1. ordered WS1.5Se0.5 [P-3m1, No. 164]: PBE+D3(BJ) energy relative to the P3m1 order 1.145 meV/atom
2. ordered ZnSe0.5Te0.5 [Cm, No. 8]: DFT (PBE) energy relative to the P3m1 order -4.340 meV/atom
3. ordered InSe0.75S0.25 [P-3m1, No. 164], P-3m1 ordered phase, 0% dissimilar pairs: r2SCAN+D3(BJ) energy relative to the P3m1 order -0.323 meV/atom
4. TaNbVN3 [P-6m2, No. 187], P-6m2 ordered phase, 14% dissimilar pairs: DFT (PBEsol) (remark: doubtful: it includes the strain energy of another functional's geometry) energy relative to the P3m1 order -0.327 meV/atom
5. ordered MoS0.5Se1.5 [P-6m2, No. 187]: PBE+D3(BJ) energy relative to the P3m1 order 1.147 meV/atom
6. HfTiVN3 [P-3m1, No. 164], P-3m1 ordered phase, 33% dissimilar pairs: r2SCAN+rVV10 (remark: doubtful: it includes the strain energy of another functional's geometry) energy relative to the P3m1 order 1.573 meV/atom
7. PtSSe [Cm, No. 8], Cm site ordering: DFT-LDA (remark: doubtful: it includes the strain energy of another functional's geometry) energy relative to the P3m1 order 1.878 meV/atom
8. ordered WS0.5Se1.5 [P-6m2, No. 187], P-6m2 ordered phase, 15% dissimilar pairs: GFN1-xTB (tight binding) energy relative to the P3m1 order -7.170 meV/atom
9. Mo2Cr2CN3 [P-6m2, No. 187], P-6m2 ordered phase, 20% dissimilar pairs: DFT-LDA (remark: doubtful: it includes the strain energy of another functional's geometry) energy relative to the P3m1 order -0.230 meV/atom
10. Hf5S2Se8 [P-3m1], P-3m1 order with 10% unlike pairs: DFT (r2SCAN) (remark: doubtful: it includes the strain energy of another functional's geometry) energy relative to the P3m1 order 0.066 meV/atom
11. WTeMoO9 [P-3m1, No. 164], P-3m1 ordered phase, 0% dissimilar pairs: hybrid DFT (HSE06) (remark: doubtful: it includes the strain energy of another functional's geometry) energy relative to the P3m1 order -0.641 meV/atom
12. ordered GaTe0.75Se0.25 [P-3m1, No. 164], P-3m1 ordered phase, 0% dissimilar pairs: r2SCAN+D3(BJ) energy relative to the P3m1 order 0.044 meV/atom